4H-SiC, substitutional P on the Si site adjacent to substitutional B on the C site, 4H polytype, charge +1, spin 1/2, on the quasi-cubic site of C and the quasi-cubic site of Si, about C1 symmetry, nucleus: Si with 3 C at 1.87 to 1.91 Å and 1 B at 2.00 Å, 2.0 Å from the atom with the most spin / DD-PBE0 on HSE06 geometries / net spin on the atom (in its Voronoi cell): 0.054 electrons
baddeleyite-type HfO2, substitutional Sr on the Hf site adjacent to substitutional Si on the Hf site, charge -1, spin 1/2, about C1 symmetry, nucleus: Hf with 7 O at 2.05 to 2.23 Å, 2.16 Å from the atom with the most spin / PBEsol on HSE06 geometries (remark: this charge is never the stable one) / net spin on the atom (in its Voronoi cell): -0.004 electrons